First-principles data

1. amorphous InGaZnO4 of low density (4.75 g/cm³), metal with a share of the trapped electrons at interstitial H (charge -1; with two electrons trapped on metals): LAK on r²SCAN geometries (remark: such values missed their lab check, which had only other elements; a learned potential made the glass; some sites may ionize in a larger cell; some sites include a lasting rearrangement of the glass; most sites are probably less stable than at charge +1) 32-site mean of the magnitude of C_Q = eQV_zz/h for In-115 where the atom in question is In 315 MHz, smallest absolute ¹¹⁵In quadrupole coupling constant C_Q among 32 sites where the atom is In 154 MHz, max abs(C_Q) for ¹¹⁵In over 32 sites where that atom is In 487 MHz, standard deviation (1σ) of the magnitude of the ¹¹⁵In quadrupolar coupling constant C_Q over 32 In sites 82 MHz, mean magnitude of the ¹¹⁵In quadrupolar coupling constant C_Q over the 6 sites coordinated by 2 O 361 MHz, mean magnitude of the ¹¹⁵In quadrupolar coupling constant C_Q over the 17 sites coordinated by 3 O 323 MHz
2. gaseous SiHClBrI⁻, doublet, anion of: bromochloroiodosilane: ωB97X-D3(BJ) Hirshfeld charge of the silicon atom 0.09 e, Hirshfeld charge of the hydrogen atom -0.10 e, Hirshfeld charge of the chlorine atom -0.24 e, Hirshfeld charge of the bromine atom -0.34 e, Hirshfeld charge of the iodine atom -0.40 e, Hirshfeld spin density on Si 0.48
3. clean silicon (001) 2×1 surface with one germanium atom just beneath the site, reaction Si2H6(g) → Si2H5* + H* (dissociative adsorption) at the two atoms of one dimer (bare Si and bare Si), 2.36 nm² cell: r²SCAN+rVV10 Si-Si bond length of the newly formed bond in the product 2.34 Å, d(H-Si) of the new bond, product 1.49 Å
4. CCCCC(ads) → CCCC(ads) + C(ads) on Ir(211): optB88-vdW//rev-vdW-DF2 (remark: not checked against measurements) energy change of the surface reaction, each species adsorbed on its own -0.05 eV
5. one Cl atom replacing one O atom in amorphous In-Zn oxide (In:Zn atomic ratio 1:3), at an O site originally bonded to Zn at 1.95 Å, Zn at 1.98 Å, Zn at 2.01 Å, In at 2.22 Å, Fermi level at the conduction band minimum, against ½Cl2 and ½O2: HISS (remark: a learned potential made the glass; not checked against measurements; one site in one model) formation energy at charge +1 2.25 eV, formation energy at charge -1 4.62 eV
6. gas-phase reaction Al(dmap)3 + H2O → Al(OH)(dmap)2 + Hdmap, dmap: 1-dimethylamino-2-propoxo: transition-state theory on ωB97M(2)//PBE0-D3(BJ) (remark: not checked against measurements; the barrier from the reactants' complex may be much higher) decadic logarithm of the rate per molecule (s⁻¹) at T = 200 °C with 100 Pa of the co-reactant -1.9, decadic logarithm of the rate per molecule (s⁻¹) at T = 300 °C with 100 Pa of the co-reactant -1.4, decadic logarithm of the rate per molecule (s⁻¹) at T = 400 °C with 100 Pa of the co-reactant -0.9
7. Ru(dmbd)(CO)2* on a-HfO2 (6.7 OH per nm²), formed via Ru(dmbd)(CO)3 → Ru(dmbd)(CO)2* + CO, reaction Ru(dmbd)(CO)2* + H2 → RuH(CO)2(dmbd·H)* (and then RuC8H12O2 leaves to the gas), 1.19 nm² cell, gas at 10 Pa: transition-state theory on ωB97M-V//r²SCAN+rVV10 (remark: not checked against measurements; one patch of a glass that a learned potential made; the precursor's own reaction is doubtful; the saddle may be that of another motion) log10(k/s⁻¹) from the adsorbed state at 250 °C 3.6
8. Co substituted for Ti at the (011) twin boundary in TiSi2 (C54 structure), 3.53 solute atoms per nm², with a the shortest axis and c the longest: PBEsol + Landauer transport (remark: the same calculation in r2SCAN missed its lab check on pure metals' clean boundaries; the solute hardly binds there; the solute's site lies off the boundary plane; may not be converged) impurity-induced excess boundary resistance (resistance × area) 1.8 fΩ m², specific resistance 2.59 fΩ m², mean electron reflectance 61.2 %, Landauer conductance per unit area 0.2368 ×10¹⁵ S/m²
9. diamond cubic Si [Fd-3m], B on Si's site next to N on Si's site, charge 0, C3v symmetry, local vibrational mode: the 2nd highest of 2, 2-fold degenerate: PBEsol at r²SCAN's lattice vibrational wavenumber in the harmonic approximation using a cell with 64 sites and a single k point 660 cm-1
10. GaP, point defect H(i), charge -1: HSE06 H self-force constant along the softest principal axis 2.5 eV/Å², H self-force constant in the principal direction of intermediate stiffness 2.5 eV/Å², on-site force constant of H along the stiffest direction 6.2 eV/Å²
11. alpha-cristobalite SiO2 (101) surface carrying 4.9 × 10¹⁴ single silanols/cm², gain peak (mostly the antisymmetric deformation of CH3 bonded to C) in the infrared difference spectrum (after less before, reacting groups only, field normal to the surface, 20 cm-1 line width) of the step O-H* + Si(nPr)Cl3 → O-Si(nPr)Cl2* + HCl, 1.6 nm² cell: r²SCAN+rVV10 (remark: not checked against measurements; the product may have lower forms) IR intensity increase ΔI per cell, as one line of the same peak height 6.2 km/mol
12. tetragonal PbTiO3 [P4mm], Al on Pb's site: HSE06 minimum Al–O interatomic distance in charge state +1 1.79 Å, distance of the Al atom from the lattice site, charge +1 1.30 Å, minimum Al–O interatomic distance in charge state 0 1.79 Å, distance of the Al atom from the lattice site, charge 0 1.31 Å
13. In-Ga-Zn oxide (amorphous, 1:3:2 metal atomic ratio), O atom (bonded to 1 Ga and 2 Zn; 3.60 Å from the defect) at an O vacancy holding two H (charge 0; as two H on metals; the missing O was bonded to 1 In, 1 Ga and 2 Zn; nearest metals Zn at 1.7 Å, Ga at 1.9 Å, Zn at 2.3 Å, In at 2.4 Å and Zn at 3.5 Å): r²SCAN (remark: not checked against measurements; a learned potential made the glass; with the core hole its sign may differ) O 1s XPS binding energy shift (initial-state approximation) referenced to the mean of all O sites in the defect-free film -0.60 eV, ΔEB(O 1s, initial state) with respect to the same site in the defect-free cell -0.01 eV
14. O vacancy with added NH near the interface of amorphous HfO2 on amorphous In2O3, 0.6 Å into the amorphous In2O3 from interface 1: r²SCAN (remark: one site in one model; the glass itself may hold the carrier; includes a wider rearrangement of the stack; the same calculation in HSE06 missed its lab check) defect level (+2/0) above EV of a-In2O3 0.83 eV
15. gaseous MoCl4(NMe2), name: tetrachloro(dimethylamido)molybdenum: PBE0-D3(BJ)//ωB97X-D3(BJ) (remark: not checked against measurements) vertical ionization energy 8.50 eV, adiabatic ionisation energy 8.26 eV, vertical first electron affinity 3.21 eV, adiabatic electron affinity EA_ad 3.47 eV, vertical electron detachment energy of the anion 3.64 eV
16. Mo(110) surface with a 1/2 ML (2×1) oxygen overlayer in threefold sites, C atom (bonded to 3 H and C) of intact adsorbed EtCOOH, coverage 0.89 per nm²: RPBE ΔSCF on r²SCAN+rVV10 geometries (remark: not checked against measurements) binding-energy shift of the C 1s photoelectron peak, vacuum-referenced by adding the adsorbate-free surface's work function, relative to C attached to 3 H and one C in gas-phase propanoic acid -0.67 eV
17. C2H5(a) → CH3CH(a) + H(a) on the Al-terminated (100) face of RuAl: rev-vdW-DF2 (remark: this method missed its lab check) energy barrier for the surface reaction from the adsorbed initial state 1.86 eV
18. amorphous In-Ga oxide (In:Ga = 1:1), In atom (bonded to 6 O at 2.13 to 2.45 Å), defect-free, quenched sample 1: r²SCAN with semicore states (remark: such values missed their lab check, which had only other elements; a learned potential made the glass) ¹¹⁵In nuclear quadrupole coupling constant (C_Q) 143 MHz
19. β-Si3N4(0001) with 6.0 NH2 and 6.0 NH per nm², etch step (*N)2(*NH)Si(SH) + H2O(g) → (*N)2(*NH)Si(OH) + H2S(g) (H2O replacing SH), 1.50 nm² cell: rev-vdW-DF2//r²SCAN+rVV10 (remark: r2SCAN+rVV10 missed its lab check on barriers; a higher saddle may lie on the way) activation energy from the adsorbed state 1.71 eV, energy of the transition state with respect to the infinitely separated reactants 1.32 eV, backward activation energy Ea,b (adsorbed products as reference) 2.25 eV
20. Σ49 (853)[-111] symmetric tilt grain boundary in bcc W: GGA-PBEsol (remark: the same calculation in r2SCAN missed its lab check) grain boundary energy 2.373 J m-2
21. gaseous Mn(MeCp), name: (methylcyclopentadienyl)manganese: CCSD(T)//ωB97X-D3(BJ) vertical ionization energy 6.95 eV, adiabatic ionisation energy 6.72 eV
22. In-Ga-Zn oxide (amorphous, 4:1:1 metal atomic ratio), In atom (bonded to 5 O; 3.75 Å from the defect) at interstitial H (charge -1; as H on metal; nearest metals In at 1.9 Å, In at 2.0 Å, Ga at 2.8 Å, In at 3.0 Å and In at 3.1 Å): r²SCAN (remark: such values missed their lab check, which had only other elements; a learned potential made the glass; usually not the lowest form at this charge) ¹¹⁵In nuclear quadrupole coupling constant (C_Q) 287 MHz, EFG tensor asymmetry 0.79
23. HF adsorbed on GaN(0001), with OH on three in four of the top Ga atoms and H2O on the rest, coverage 0.95 per nm², intact: RPA@PBEsol//r²SCAN+rVV10 (remark: not checked against measurements; the slab has an unscreened polarization field; the surface is metastable, as it has a lower form) ΔE_ads (negative means binding) -0.68 eV
24. the reaction SiCl2CH3* → CH3* + SiCl2* on Ni(111): rev-vdW-DF2 (remark: this method missed its lab check) energy barrier for the surface reaction from the adsorbed initial state 0.75 eV